Simulation summary

formula  space group  system  method  remark  formation energy [eV]
ordered Cs1.5Na1.5As  #166  neutral sodium vacancy (VNa), 32-atom supercell, referenced to the pure elements  DFT (LDA)  doubtful: it includes the strain energy of another functional's geometry  1.26